Calculated properties

## InHf2P3O12 (space group R-3c, no. 167)
r2SCAN results
In c-axis RMS displacement at 298 K: 0.168 Å
rms thermal displacement of In atoms normal to the c axis at 298 K: 0.236 Å
Hf c-axis RMS displacement at 298 K: 0.062 Å
rms thermal displacement of Hf atoms normal to the c axis at 298 K: 0.067 Å
P c-axis RMS displacement at 298 K: 0.071 Å
rms thermal displacement of P atoms normal to the c axis at 298 K: 0.073 Å

## A15 Mo3Ge (space group Pm-3n), at 600 K
r2SCAN results
median MFP of heat-carrying phonons: 17 nm
median velocity of the phonons responsible for heat conduction: 2.8 km s⁻¹
median relaxation time τ of the heat carriers: 7.5 ps

## SnHgAg2SeS3 (space group Cm, no. 8)
r²SCAN+rVV10 results
formation energy from the elements: -0.28 eV atom⁻¹

## WMoS4 (space group P-6m2)
r²SCAN + spin-orbit coupling results
remark: The undoped crystal's own electrons and holes change the coefficient by 10 μV/K or more up to 10¹⁸ per cm³ at 900 K, and the second set's often at heavier doping and lower temperature too. Those values hang on the gap, and on giving electrons and holes the same relaxation time. r2SCAN usually makes a gap too narrow. HSE06 gives these bands a gap of 1.34 eV
600 K conductivity-to-relaxation-time ratio (undoped): 0.00059 ×10¹⁸ per Ω m s
900 K conductivity-to-relaxation-time ratio (undoped): 0.025 ×10¹⁸ per Ω m s

## CH5B9Br5Cs (space group P4/nmm, no. 129)
r²SCAN+rVV10 results
Cs RMS displacement per axis at 0 K: 0.057 Å
B RMS displacement per axis at 0 K: 0.063 Å
C RMS displacement per axis at 0 K: 0.065 Å
H RMS displacement per axis at 0 K: 0.140 Å
Br RMS displacement per axis at 0 K: 0.057 Å

## Sr4TeSe3 (space group P2/c, no. 13)
r²SCAN+rVV10 results
Sr RMS displacement per axis at 298 K: 0.101 Å
Te RMS displacement per axis at 298 K: 0.097 Å
Se RMS displacement per axis at 298 K: 0.099 Å

## CsCl-type GaIr (space group Pm-3m, no. 221), electrons in the conduction band
r²SCAN + spin-orbit coupling results
remark: The undoped crystal's own electrons and holes change the coefficient by 10 μV/K or more up to 10²¹ per cm³ at 300 K, up to 10²¹ at 600 K and up to 10²¹ at 900 K, and the second set's often at heavier doping and lower temperature too. Those values hang on the overlap, and on giving electrons and holes the same relaxation time
900 K Seebeck coefficient when doped to 1e+18 carriers per cubic centimeter: -7 μV/K
900 K Seebeck coefficient when doped to 1e+19 carriers per cubic centimeter: -7 μV/K
900 K Seebeck coefficient when doped to 1e+20 carriers per cubic centimeter: -8 μV/K
900 K Seebeck coefficient when doped to 1e+21 carriers per cubic centimeter: -10 μV/K

## SnTiS3 (space group Pnma, no. 62), electrons in the conduction band
r²SCAN + spin-orbit coupling results
remark: The undoped crystal's own electrons and holes change the coefficient by 10 μV/K or more up to 10¹⁹ per cm³ at 600 K and up to 10²⁰ at 900 K, and the second set's often at heavier doping and lower temperature too. Those values, of which some even have their sign reversed, hang on the gap, and on giving electrons and holes the same relaxation time. r2SCAN usually makes a gap too narrow. HSE06 gives these bands a gap of 0.82 eV
peak τ-scaled power factor σS²/τ at 300 K: 12 ×10¹⁰ W/(m K² s)
peak τ-scaled power factor σS²/τ at 600 K: 29 ×10¹⁰ W/(m K² s)
peak τ-scaled power factor σS²/τ at 900 K: 44 ×10¹⁰ W/(m K² s)

## inverse weberite ZnFeF5·2H2O
r²SCAN+U results
cv at 298 K: 0.878 J/(g K)

## CdS (space group R3m), at 300 K
r²SCAN+rVV10 results
lattice thermal conductivity along the a axis: 9.3 W/mK
κ_lat (b axis): 9.3 W/mK
LTC along the c-axis: 9.0 W/mK
experimental value: CdS (greenockite, P63mc): thermal conductivity 14 W/(m K) (in the basal plane); CdS (phase not stated): thermal conductivity 20 W/(m K) (along c, 300 K, impurities at least 1e16 cm-3)

## AlGaO2 (space group R-3m, no. 166)
HSE06 + spin-orbit coupling results
undoped Seebeck coefficient α at 300 K (scattering rate ∝ DOS): 220 μV/K
undoped Seebeck coefficient α at 600 K (scattering rate ∝ DOS): 160 μV/K
undoped Seebeck coefficient α at 900 K (scattering rate ∝ DOS): 125 μV/K

## HgCu2SiTe2Se2 (space group C2, no. 5), free holes
HSE06 + spin-orbit coupling results
900 K Seebeck coefficient when doped to 1e+18 carriers per cubic centimeter: 486 μV/K
900 K Seebeck coefficient when doped to 1e+19 carriers per cubic centimeter: 401 μV/K
900 K Seebeck coefficient when doped to 1e+20 carriers per cubic centimeter: 232 μV/K
900 K Seebeck coefficient when doped to 1e+21 carriers per cubic centimeter: 119 μV/K

## Cu2AgPS4 (space group Pmn21, no. 31)
r2SCAN results
Fröhlich α for holes: 0.45
electron polaron coupling constant α: 0.26

## B11 TiAg (space group P4/nmm), at 600 K
r2SCAN results
frequency at 50% cumulative lattice thermal conductivity: 127 cm⁻¹
frequency at 90% cumulative lattice thermal conductivity: 235 cm⁻¹

## struvite-type TlMgPO4·6H2O
r²SCAN+rVV10 and r²SCAN results
ν of the strongest IR band: 3126 cm⁻¹
maximum IR mode intensity: 6364 km/mol
total intensity of the IR-active modes: 36289 km/mol
highest polar longitudinal optical phonon frequency: 3522 cm⁻¹

## Be2Si2As3P (space group C2)
r2SCAN results
remark: signs depend on the cell's orientation
piezoelectric matrix element e14 (stress-charge form): 0.09 C m⁻²
piezoelectric matrix element e16 (stress-charge form): -0.15 C m⁻²
piezoelectric matrix element e21 (stress-charge form): -0.17 C m⁻²
piezoelectric matrix element e22 (stress-charge form): -0.03 C m⁻²
piezoelectric matrix element e23 (stress-charge form): 0.11 C m⁻²
piezoelectric matrix element e25 (stress-charge form): 0.12 C m⁻²

## Li2O2 (space group P-62m, no. 189)
r2SCAN results
remark: signs depend on the cell's orientation
clamped-ion electro-optic coefficient r11: 0.27 pm/V

## WC-type NbN (space group P-6m2, no. 187), N 1s XPS peak
HSE06 results
remark: The crystal has few states at the Fermi level, so the lifted electron may raise that level in the supercell, and the energy with it. In r2SCAN such crystals' lines lay up to 0.8 eV above those with the electron taken out
binding energy relative to the Fermi level: 397.09 eV

## BeCd2O3 (space group Cmc21, no. 36)
r2SCAN results
formation energy from the elements: -1.75 eV atom⁻¹

## InMg2AgSe4 (space group Cm, no. 8)
r²SCAN+rVV10 results
computed energy band gap: 0.59 eV

## Zn2Si2As3P (space group C2), electrons
HSE06 + spin-orbit coupling results
peak τ-scaled power factor σS²/τ at 300 K: 10 ×10¹⁰ W/(m K² s)
peak τ-scaled power factor σS²/τ at 600 K: 31 ×10¹⁰ W/(m K² s)
peak τ-scaled power factor σS²/τ at 900 K: 68 ×10¹⁰ W/(m K² s)

## NiGd2BaO5 (space group Immm, no. 71)
r²SCAN+U and HSE06 results
ν of the strongest IR band: 302 cm⁻¹
maximum IR mode intensity: 1643 km/mol
total intensity of the IR-active modes: 6659 km/mol
highest polar longitudinal optical phonon frequency: 769 cm⁻¹

## HfP2S6 (space group R3)
r2SCAN results
remark: signs depend on the cell's orientation
SHG coefficient d22: 7.35 pm/V
SHG coefficient d33: -0.77 pm/V
SHG coefficient d31: -0.62 pm/V
SHG coefficient d11: 0.31 pm/V

## ZrPbO4 (space group I41md, no. 109), T = 600 K
r2SCAN results
lattice contribution to the thermal conductivity along a within one grain of size 100 nm: 3.8 W/mK
intragrain lattice thermal conductivity along b for a grain size of 100 nm: 3.8 W/mK
c-axis lattice thermal conductivity of a single 100 nm grain: 4.0 W/mK